Calculated properties

Calculations on Ba2RuNbO6 (space group P4/mmm, no. 123) (at a pressure of 1.5 GPa) with optB88-vdW yield a net spin moment of 0.0 Bohr magnetons per atom.
Calculations on HfMn6Sn6 (space group P6/mmm, no. 191) (↑↓↑↓ spin stacking of (0001) planes) with GGA-PBEsol yield a net spin moment of 0.0 Bohr magnetons per atom.
With LDA, we obtain for MnFe7 (space group P2/m) a net spin moment of 2.0 Bohr magnetons per atom.
Calculations on Pb2FeTaO6 (space group Pmm2, no. 25) with optB86b-vdW+U (remark: not the ground state) yield a net spin moment of 0.5 Bohr magnetons per atom.